Calculated properties

Within harmonic transition-state theory on rev-vdW-DF2, CH$_{2}$CHCC(ads) → CHCHCC(ads) + H(ads) on RhAl(110) with mixed Al/Rh termination (remark: this method missed its lab check on barriers) is found to have a log10 of the forward rate constant in s⁻¹ (200 °C) of 7.8, a log10 of the forward rate constant in s⁻¹ (300 °C) of 8.5, a log10 of the forward rate constant in s⁻¹ (400 °C) of 9.1 and a log10 of the backward rate constant in s⁻¹ (300 °C, per site at unit coverages) of 7.8.